Calculations on MgBeSe₂ (No. 122) with derived from diffusion Monte Carlo on cohesion (with LDA's fixed nodes) and from the RPA on formation and cohesion (on r²SCAN's orbitals) yield a RPA underbinding in the cohesive energy of 0.19 eV per atom.
Calculations on wurtzite aluminum nitride with derived from diffusion Monte Carlo on cohesion (with LDA's fixed nodes) and from the RPA on formation and cohesion (on r²SCAN's orbitals) yield a RPA underbinding in the cohesive energy of 0.20 eV per atom.
With derived from diffusion Monte Carlo on cohesion (with LDA's fixed nodes) and from the RPA on formation and cohesion (on r²SCAN's orbitals), we obtain for Sr₄N₂IBr (No. 166) a RPA underbinding in the cohesive energy of 0.16 eV per atom.
With derived from diffusion Monte Carlo on cohesion (with LDA's fixed nodes) and from the RPA on formation and cohesion (on r²SCAN's orbitals), we obtain for Sr₂OTe (No. 129) a RPA underbinding in the cohesive energy of 0.19 eV per atom.
With derived from diffusion Monte Carlo on cohesion (with LDA's fixed nodes) and from the RPA on formation and cohesion (on r²SCAN's orbitals), we obtain for ordered Sr₀.₅Ca₀.₅O₂ (No. 123) a RPA underbinding in the cohesive energy of 0.15 eV per atom.
With derived from diffusion Monte Carlo on cohesion (with LDA's fixed nodes) and from the RPA on formation and cohesion (on r²SCAN's orbitals), we obtain for CaCN₂ (calcium cyanamide) (No. 166) a RPA underbinding in the cohesive energy of 0.31 eV per atom.
Calculations on Mg₃SeS₂ (No. 9) with derived from diffusion Monte Carlo on cohesion (with LDA's fixed nodes) and from the RPA on formation and cohesion (on r²SCAN's orbitals) yield a RPA underbinding in the cohesive energy of 0.18 eV per atom.
Calculations on C₃H₆ON₂ (No. 88) with derived from diffusion Monte Carlo on cohesion (with LDA's fixed nodes) and from the RPA on formation and cohesion (on r²SCAN's orbitals) yield a RPA underbinding in the cohesive energy of 0.26 eV per atom.
With derived from diffusion Monte Carlo on cohesion (with LDA's fixed nodes) and from the RPA on formation and cohesion (on r²SCAN's orbitals), we obtain for Sr₃AlO₄F (No. 140) a RPA underbinding in the cohesive energy of 0.24 eV per atom.
With derived from diffusion Monte Carlo on cohesion (with LDA's fixed nodes) and from the RPA on formation and cohesion (on r²SCAN's orbitals), we obtain for MgSb₂O₆ (magnesium antimonate) (No. 136) a RPA underbinding in the cohesive energy of 0.31 eV per atom.
Calculations on MgAl2SiN4 (I-42m) with derived from diffusion Monte Carlo on cohesion (with LDA's fixed nodes) and from the RPA on formation and cohesion (on r²SCAN's orbitals) yield a RPA underbinding in the cohesive energy of 0.21 eV per atom.
Calculations on NaI₃O₈ (No. 81) with derived from diffusion Monte Carlo on cohesion (with LDA's fixed nodes) and from the RPA on formation and cohesion (on r²SCAN's orbitals) yield a RPA underbinding in the cohesive energy of 0.11 eV per atom.
With derived from diffusion Monte Carlo on cohesion (with LDA's fixed nodes) and from the RPA on formation and cohesion (on r²SCAN's orbitals), we obtain for Ba₂Ca₂As₂O (No. 139) a RPA underbinding in the cohesive energy of 0.05 eV per atom.
Calculations on Ba2SeO5 (I4mm) with derived from diffusion Monte Carlo on cohesion (with LDA's fixed nodes) and from the RPA on formation and cohesion (on r²SCAN's orbitals) yield a RPA underbinding in the cohesive energy of 0.17 eV per atom.
With derived from diffusion Monte Carlo on cohesion (with LDA's fixed nodes) and from the RPA on formation and cohesion (on r²SCAN's orbitals), we obtain for Mg₃Se₂S (No. 9) a RPA underbinding in the cohesive energy of 0.19 eV per atom.
Calculations on BaSeF (No. 12) with derived from diffusion Monte Carlo on cohesion (with LDA's fixed nodes) and from the RPA on formation and cohesion (on r²SCAN's orbitals) yield a RPA underbinding in the cohesive energy of 0.16 eV per atom.